* Ti<sub>35</sub>N<sub>36</sub> (titanium nitride) (P2/m, #10): r²SCAN bulk modulus 290 GPa
* SrGe (strontium germanide) (P2<sub>1</sub>2<sub>1</sub>2<sub>1</sub>, #19): GGA-PBEsol bulk modulus 39 GPa
* RbGa<sub>2</sub>TiSbO<sub>8</sub> (P4<sub>2</sub>/m, #84): r²SCAN bulk modulus 142 GPa
* intermetallic CuAgAu<sub>2</sub> (P4/mmm, #123): r²SCAN bulk modulus 140 GPa
* intermetallic HfNi<sub>4</sub>Pt (F-43m, #216): r²SCAN bulk modulus 225 GPa
* BeCdSn2As4 (I-42m): r2SCAN+rVV10 bulk modulus 65 GPa
* cubic perovskite BaTiO<sub>3</sub>: r2SCAN+rVV10 bulk modulus 186 GPa; vs experiment: bulk modulus 200 GPa (cubic perovskite)
* TiV2W4Tl (I4/mmm): r²SCAN bulk modulus 159 GPa
* Cd<sub>4</sub>SiTe<sub>6</sub> (Cc, #9): r2SCAN+rVV10 bulk modulus 31 GPa
* NaHfTi<sub>2</sub>Ta<sub>4</sub>Bi<sub>2</sub> (P4/mmm, #123): r²SCAN bulk modulus 82 GPa
* NiCuAl3 (P-3m1): r²SCAN bulk modulus 129 GPa
* La<sub>3</sub>BiO<sub>6</sub> (lanthanum bismuth oxide) (Ia-3, #206): r²SCAN bulk modulus 118 GPa
* Ge<sub>5</sub>Se<sub>6</sub> (C2/m, #12): r2SCAN+rVV10 bulk modulus 48 GPa
* Ce<sub>6</sub>SiO<sub>12</sub> (R-3, #148): GGA-PBEsol bulk modulus 156 GPa
* NiCu<sub>31</sub>Ge<sub>4</sub> (nickel copper germanide) (Pm, #6): r²SCAN bulk modulus 155 GPa
* CsNi<sub>12</sub>Be<sub>8</sub>CdAs<sub>4</sub> (Pmmm, #47): r²SCAN bulk modulus 85 GPa
* Te<sub>2</sub>O<sub>5</sub> (P2<sub>1</sub>, #4): r²SCAN bulk modulus 52 GPa
* intermetallic BaPd (P6<sub>3</sub>/mmc, #194): r²SCAN bulk modulus 41 GPa
* MgPd<sub>7</sub>Si<sub>2</sub> (magnesium palladium silicide) (I4/mmm, #139): r²SCAN bulk modulus 161 GPa
* CuPo (P63mc): r2SCAN+rVV10 bulk modulus 54 GPa
* ScRhZrRuTe<sub>2</sub> (R3m, #160): r²SCAN bulk modulus 134 GPa
* Sr<sub>2</sub>C<sub>3</sub> (strontium carbide) (C2/m, #12): r²SCAN bulk modulus 69 GPa
* Mg2RhSb3O10(OH)2 (P-1): GGA-PBEsol bulk modulus 79 GPa
* Si<sub>2</sub>HCl (P3m1, #156): r²SCAN bulk modulus 19 GPa
* CaLuScZrS<sub>6</sub> (C2, #5): r²SCAN bulk modulus 46 GPa
* La<sub>3</sub>Bi<sub>5</sub>O<sub>12</sub> (lanthanum bismuth oxide) (I-43m, #217): r2SCAN+U bulk modulus 55 GPa
* Al<sub>2</sub>VTe<sub>4</sub> (aluminum vanadium telluride) (P-3m1, #164): r2SCAN+rVV10 bulk modulus 31 GPa
* Pb7LaGdTh7Cl48 (#1): r2SCAN+rVV10 bulk modulus 25 GPa
* AlGeO<sub>2</sub>(AsO<sub>4</sub>) (P1, #1): r²SCAN bulk modulus 37 GPa
* Lu<sub>2</sub>OF<sub>4</sub> (Pmc2<sub>1</sub>, #26): r²SCAN bulk modulus 114 GPa
* CaGe<sub>3</sub> (calcium germanide) (R-3m, #166): r2SCAN+rVV10 bulk modulus 61 GPa
* AgNiVO<sub>4</sub> (silver nickel vanadium oxide) (P4<sub>1</sub>22, #91): r2SCAN+rVV10 bulk modulus 158 GPa